First-principles data

palmierite-type barium orthovanadate, ε_biax = +1% in the (0001) plane; PBEsol; reciprocal of the direction-averaged inverse hole effective mass 2.210 m_0; strain-induced change in total energy 0.946 meV per atom; direction-averaged in-plane stress σip (positive for tension) 1.190 GPa
Sr3C (Cmme, no. 67), 1.5 GPa; r2SCAN; lattice parameter along the a axis 6.668 angstrom; b 21.10 angstrom; lattice constant c 3.814 angstrom; ρ 3.402 g/cm3; mean nearest-neighbour (NN) spacing 2.895 angstrom; distance from strontium to the closest atom in its first coordination shell 2.597 angstrom
Ir3CuAl4 (P4/mmm); HSE06; D(E) averaged from about 0.4 eV below to about 0.4 eV above EF 0.157 states/eV per atom
Ag6CdGe (P4/mmm); LDA; D(E) averaged from about 0.2 eV below to about 0.2 eV above EF 0.275 states/eV per atom
BaCaMg4Sb4 (Cmmm, no. 65), at the lattice parameters of BaCaMg4Bi4; BEEF-vdW; theoretical VBM–CBM gap 0.47 eV
W2VS5Te (P3m1, no. 156); r²SCAN+D3(BJ); formation enthalpy -0.84 eV per atom
K5PtAuO2 (P4/mmm, no. 123); AM05; bulk modulus 29 GPa
Ba4Mg4AlGa3 (I4mm), +0.75% uniaxial strain along [110]; r2SCAN; lattice parameter along the a axis 6.877 angstrom; lattice constant c 15.74 angstrom; ρ 3.939 g/cm3; mean nearest-neighbour (NN) spacing 3.108 angstrom; distance from magnesium to the closest atom in its first coordination shell 2.853 angstrom; longest Mg bond length in the first coordination shell 2.915 angstrom
Ir2Si (I4/mmm, no. 139), at the lattice parameters of Pt2Si; HSEsol; theoretical VBM–CBM gap 0.00 eV
TiNbMo5 (Fmm2, no. 42), +1% [010] uniaxial strain, lateral dimensions fixed; r2SCAN; D(E) averaged from about 0.2 eV below to about 0.2 eV above EF 0.802 states/eV per atom; strain-induced change in total energy 1.466 meV per atom; uniaxial stress (+ tensile, − compressive) 3.389 GPa
In5Sb3S3 (Pmm2), on the lattice of In5As3S3; B1WC (remark: doubtful); theoretical minimum direct energy gap 0.332 eV
MnFePt3Ni3 (C2/m, no. 12); LDA; net spin moment 1.16 μB per atom
Mg2LuBiO6 (R3, no. 146); PBEsol; c33 199.8 GPa; c44 78.70 GPa; Hill-averaged Poisson ratio 0.269; polycrystalline P-wave velocity 5.652 km/s; speed of sound (shear waves, polycrystal) 3.177 km/s; θD from elastic constants 459.5 K
WMnSe4 (C2/m, no. 12); HSE06; maximum spin magnetic moment on a single atom 3.714 Bohr magnetons
HgSe2 (Fm-3m, no. 225); PBEsol; D(E) averaged from about 0.2 eV below to about 0.2 eV above EF 0.793 states/eV per atom; Fermi-surface average of vF 6.457 10⁵ m/s
O (P42/mnm), at 8 GPa; sX-LDA; theoretical VBM–CBM gap 4.11 eV
BaLi2GeSSe3 (P1, no. 1); LAK; conduction-band effective mass 0.42 m_0
Pb2Cd2SSe3 (Cm, no. 8), 3 GPa; WC; reciprocal of the direction-averaged inverse hole effective mass 0.430 m_0
C4H12Br4FeAs (F-43m, no. 216), 3 GPa; HSEsol; theoretical VBM–CBM gap 2.85 eV
Co2Ni3PtSi6 (Pm, no. 6); MACE-MPA-0 (machine-learned potential); volume per atom 12.0 Å³ per atom
CaOF (C2/m), +1.2% biaxial strain in the (001) plane; LDA; theoretical VBM–CBM gap 3.51 eV
TaSiP (P4/nmm, no. 129); SevenNet-l3i5 (machine-learned potential) (remark: without LO-TO splitting); highest optical phonon frequency at Γ 378 cm⁻¹
NbSn3S7Se (R3m, no. 160); MACE-MPA-0 (machine-learned potential); volume per atom 24.1 Å³ per atom
MgZnSe2 (I-42d); PBEsol; theoretical VBM–CBM gap 1.87 eV